First-principles data

r2SCAN with HSE06 band edges + a hydrogenic model with r2SCAN's band mass run on ordered Mg0.5Zn0.5O in Pmc2_1, B dopant on a Zn site, atomically ordered alloy, growth limit most favourable to defect formation, boron and zinc chemical potentials of -2.01 and 0 eV, respectively, measured from the elements (remark: the host itself is unstable; the chemical potentials are unsure; not checked against measurements) finished: ΔEf(q = 0) with the Fermi energy at the VBM = 2.23 eV
r2SCAN+rVV10 with HSE06 band edges run on tellurobismuthite (dibismuth tritelluride), Ni interstitial, under the most favourable growth conditions for the dopant, Δμ_Ni = -0.04 eV relative to the elemental phase (remark: a lower state may be missing; not checked against measurements) finished: ΔEf(q = +2) with the Fermi energy at the VBM = 0.30 eV, ΔEf(q = +1) with the Fermi energy at the VBM = 0.51 eV, ΔEf(q = 0) with the Fermi energy at the VBM = 0.96 eV, E_form (EF at midgap) = 0.93 eV
HSE06 run on diamond-cubic germanium, I at a substitutional site, atoms exchanged with reservoirs of the pure elements (remark: an unsure finite-size correction; not checked against measurements) finished: ΔEf(q = -1) with the Fermi energy at the VBM = 4.53 eV
r2SCAN with HSE06 band edges run on yttrium aluminum nitride (YAl3N4) in Cm, Re dopant on an Al site, ordered alloy, substitution at a 2a site surrounded by 4 nitrogen atoms on average 1.96 Å away, grown to best favour this substitution, with rhenium and aluminum chemical potentials of 0 and -2.23 eV referenced to the pure elements (remark: the host itself is unstable; the chemical potentials are unsure; not checked against measurements) finished: ΔEf(q = +2) with the Fermi energy at the VBM = -1.53 eV, ΔEf(q = +1) with the Fermi energy at the VBM = 0.68 eV, ΔEf(q = 0) with the Fermi energy at the VBM = 3.10 eV, ΔEf(q = -1) with the Fermi energy at the VBM = 5.95 eV, ΔEf(q = -2) with the Fermi energy at the VBM = 9.48 eV, ΔEf(q = -3) with the Fermi energy at the VBM = 13.76 eV